When Li substituting for Ag in AgCuAl2 (P4mm) (1 in 8) is calculated with PET-OMat-S (machine-learned potential), the substitution energy is -0.53 eV.